Calculated properties

Y4BiS3 (I4/mmm) was studied in LDA, where its theoretical band gap equals 0.00 eV.
Within evGW@r²SCAN, CdB2O4 (I4/m) (-3.6% uniaxial strain along [001]) is found to have a theoretical band gap of 5.57 eV.